First-principles data

Na3La2(BO3)3 (space group Amm2)
functional: r2SCAN shifted to the HSE06 gap
onset of direct absorption at 1 per μm: 6.00 eV
calculated onset above band gap: 0.52 eV
onset of direct absorption at 10 per μm: 6.83 eV
direct absorption at 589 nm: 0.00 per μm
efficiency of an ideal solar cell 0.5 μm thick by direct absorption: 0.0 %

orthorhombic LaSb₃O₉ (space group No. 63)
functional: r2SCAN shifted to the HSE06 gap
onset of direct absorption at 1 per μm: 4.39 eV
calculated onset above band gap: 0.87 eV
onset of direct absorption at 10 per μm: 5.18 eV
direct absorption at 589 nm: 0.00 per μm
efficiency of an ideal solar cell 0.5 μm thick by direct absorption: 0.0 %

rhombohedral SrTiF₆ (space group No. 166)
functional: r2SCAN shifted to the HSE06 gap
onset of direct absorption at 1 per μm: 6.79 eV
calculated onset above band gap: 0.21 eV
onset of direct absorption at 10 per μm: 6.99 eV
direct absorption at 589 nm: 0.00 per μm
efficiency of an ideal solar cell 0.5 μm thick by direct absorption: 0.0 %

orthorhombic Lu(SH)S (space group No. 36)
functional: r2SCAN+rVV10 shifted to the HSE06 gap
onset of direct absorption at 1 per μm: 3.72 eV
calculated onset above band gap: 0.69 eV
onset of direct absorption at 10 per μm: 4.11 eV
direct absorption at 589 nm: 0.00 per μm
efficiency of an ideal solar cell 0.5 μm thick by direct absorption: 0.4 %